Calculated properties

crystal & system & theory & ground-state spin multiplicity (2S + 1) \\
\hline
gaseous Se(NMe2)⁺ & cation of: (dimethylamido)selenium & ωB97M-V//ωB97X-D3(BJ) & 1 \\